We ran r2SCAN on HSE06 geometries on B on the N site in h-boron nitride (P63/mmc, No. 194) (at the measured lattice, charge +1, spin 1/2, about C1 symmetry, nucleus: B with 2 N at 1.41 to 1.44 Å and 1 B at 1.71 Å, 1.71 Å from the atom with the most spin) (remark: the state is in doubt) and found that its boron-11 quadrupole coupling constant (QCC) is 4.03 MHz and its ∫(ρ↑ − ρ↓) dV over the atom's Voronoi cell is 0.127 electrons.
We ran r2SCAN-D4/SMD//B3LYP-D4 on aqueous Si–N cleavage of the SiF3-NHSi(NH2)3 cluster model of SiN_x with water as the reactant and H3PO4 as the promoter (3 additional explicit water molecules, 1 M etchant, associative mechanism) (remark: this method missed its lab check; the change with temperature is unreliable; ωB97M-V's Si-N barriers are far below those from measured etch rates) and found that its log10(k_Eyring/s⁻¹) per bond at 80 °C with 1 mol/L etchant is 10.4 and its log10(k_Eyring/s⁻¹) per bond at 160 °C with 1 mol/L etchant is 9.4.
We ran r2SCAN molecular dynamics on the recoil ejection of Hf from the surface of reconstruction of clean monoclinic HfO2(001) in which S was then put in place of O at 8.5 per nm² (Hf launched straight out along the surface normal, 2×Hf-O + 4×Hf-S bonds, 1.38 Å under the highest atom, A = 1.06 nm², T = 0 K) (remark: not checked against measurements) and found that its estimated asymptotic outward kinetic energy of HfS2 for an initial recoil energy of 16.62 eV is 2.34 eV and its estimated asymptotic outward kinetic energy of HfS2 for an initial recoil energy of 25.53 eV is 9.33 eV.
We ran HSE06 on r2SCAN geometries on an O atom (bonded to 1 In and 2 Ga; to 1 In and 1 Ga without the defect; 2.56 Å from the defect) at an O vacancy (charge 0; the missing O was bonded to 4 Ga; nearest metals Ga at 1.5 Å, Ga at 2.0 Å, Ga at 2.3 Å, Ga at 2.4 Å and Ga at 3.3 Å) in amorphous In-Ga-O with In:Ga = 1:5 (remark: such values missed their lab check; a learned potential made the glass) and found that its C_Q(¹⁷O) is 6.06 MHz.
We ran transition-state theory on r2SCAN+rVV10 on a single Zn adatom at a close-packed step of Cu(100) (remark: this method missed its lab check on barriers) and found that its intralayer hop rate per path on the terrace, 25 °C is 410000 s⁻¹, its intralayer hop rate per path on the terrace, 100 °C is 1.1e+07 s⁻¹, its intralayer hop rate per path on the terrace, 250 °C is 4.2e+08 s⁻¹ and its intralayer hop rate per path on the terrace, 400 °C is 3.2e+09 s⁻¹.
We ran harmonic transition-state theory on optB88-vdW//rev-vdW-DF2 on RuH2(PF3)4* → RuH2(PF3)3* + PF3* on Al/Ru-terminated RuAl(110) (remark: the same calculation in rev-vdW-DF2 missed its lab check on barriers; only an estimate, as no saddle converged) and found that its log10(k_rev/s⁻¹) at 300 °C, per site at unit coverages is -13.7 and its log10 of the reactive uptake coefficient per gas-surface collision at T = 300 °C is 0.0.
When the reaction Ga-O + H2 → Ga-H + H-O of one molecule with one Ga-O bond in amorphous Ga2O3 (at one 1.79 Å bond picked for a low transition state, with the attacked Ga bonded to 4 O, and the leaving O to 2 Ga at an angle of 103° to the bond, with the molecule beside it, before it reacts) is calculated with r2SCAN+rVV10 (remark: a learned potential made the glass; other bonds change too), the Bader charge on Ga at the site of attack is 1.97 e, the Bader charge of the leaving oxygen is -1.29 e, the Bader charge on the attacking H atom of the molecule is -0.01 e and the transferred-H Bader charge is 0.00 e.
When an In atom (with a share of the trapped electrons; neighbours O at 2.18, 2.20, 2.29, 2.33 and 2.41 Å; nearest metal In at 3.11 Å; 1.89 Å from the defect) at an O vacancy with one H 2.6 Å away (charge -1; as H on metal; the missing O was bonded to 2 In and 1 Zn; the metals nearest to the vacant site are In at 1.5 Å, In at 1.9 Å, Zn at 3.3 Å, Zn at 3.4 Å and Zn at 3.5 Å) in reduced-density amorphous InGaZnO4 (ρ = 5.53 g cm⁻³) is calculated with HSE06 ΔSCF on r2SCAN geometries (remark: not checked against measurements; a learned potential made the glass; the structure isn't a minimum in HSE06; metals trap two of the electrons, and in HSE06 such forms are almost never as stable as charge +1; without the cell's charged background, about 0.2 eV higher per unit of positive charge), the In 3d chemical shift in binding energy, referenced to the average of all In sites in the defect-free film is 0.03 eV.
We ran harmonic transition-state theory on optB88-vdW//rev-vdW-DF2 on Si2H6* dissociation to 2 SiH3* on Mo(110) pre-covered with 7.1 F atoms/nm² (supercell area of 1.12 nm²) (remark: the same calculation in rev-vdW-DF2 missed its lab check on clean surfaces' barriers; the layer rearranges into a higher form than its reference, and a lower one may exist; an adsorbate has partly split; an adsorbed state may be short-lived; it may split as it lands; no saddle, and the path may rise further) and found that its log10 of the forward rate constant in s⁻¹ at 200 °C is 9.7, its log10 of the forward rate constant in s⁻¹ at 300 °C is 10.3 and its log10 of the forward rate constant in s⁻¹ at 400 °C is 10.7.
When the aqueous cleavage of the Si-O bond of Si(SiH3)3-OH (a cluster model of silicon) by acid hydrolysis with H3O⁺ (3 further explicit waters, etchant at 1 mol/L, associative path) is calculated with ωB97M-V/C-PCM//B3LYP-D4 (remark: this method missed its lab check; no saddle was found, so a constrained structure stands in for it; in ωB97M-V/SMD it lies below a neighboring minimum, so is no barrier from that side; probably too high, as the hydronium must stay beside the bond), the ΔG of TS1 for Si-O bond formation at 25 °C with respect to the separate reactants is 66.8 kJ mol⁻¹.
We ran HSE06 on r2SCAN geometries on an O atom (bonded to 1 In, 1 Ga and 1 Zn; 2.95 Å from the defect) at an O vacancy (charge 0; the missing O was bonded to 2 In and 2 Zn; nearest metals In at 1.8 Å, In at 1.9 Å, Zn at 2.0 Å, Zn at 2.6 Å and Ga at 3.7 Å) in amorphous In-Ga-Zn oxide (In:Ga:Zn = 5:1:6) (remark: such values missed their lab check; a learned potential made the glass) and found that its C_Q(¹⁷O) is 4.69 MHz.
We ran PBE0-D3(BJ)//ωB97X-D3(BJ) on the gas-phase dissociative electron attachment e⁻ + V(NtBu)Cl3 → VCl3 + NtBu⁻ (remark: not checked against measurements; the double hybrid and the other functionals disagree) and found that its thermochemical reaction threshold ΔE(0 K) is 3.42 eV.